DFT results

Formula  Symmetry  Theory  Shear elastic modulus [GPa]  Tensile modulus [GPa]  Poisson's ratio  Mass per unit volume [g cm⁻³]  Bulk modulus B [GPa]  Universal anisotropic index
AgMg₂InSe₄  No. 121  r²SCAN+rVV10  14.5  39.9  0.37  4.55  51.9  1.2
YNi₂Al₃  No. 191  r2SCAN  78.5  194  0.24  5.07  123  0.06
Ba₂Cu₂CrF₁₂  No. 2  r²SCAN+U  29.3  76.7  0.31  5.06  66.1  0.46
Ag12Au3Sn  P4/mmm  r2SCAN  25.1  69.8  0.39  11.8  106  1.5
Y₃Pd₃Zn₈  No. 71  r2SCAN  35.8  95.4  0.33  7.50  94.2  0.73
LaIrIn₅  No. 123  r2SCAN  42.9  109  0.27  8.87  77.3  0.06
BaCaGa₄O₈  No. 44  r2SCAN  44.7  115  0.29  4.97  91.2  0.12
PdAu₄Bi₁₀  No. 166  r²SCAN+rVV10  9.3  26.9  0.44  11.8  78.1  4.6
HoCuW₂O₈  No. 13  r2SCAN  35.1  94.5  0.34  8.31  81.4  3.8
Hf₆N  No. 163  r2SCAN  71.6  182  0.27  13.1  133  0.20
Sr₆Sb₂ON  No. 225  r²SCAN+rVV10  37.1  90.1  0.21  4.96  52.5  0.02
Y2MgPtO6  R3  r2SCAN  60.1  156  0.30  6.87  111  1.3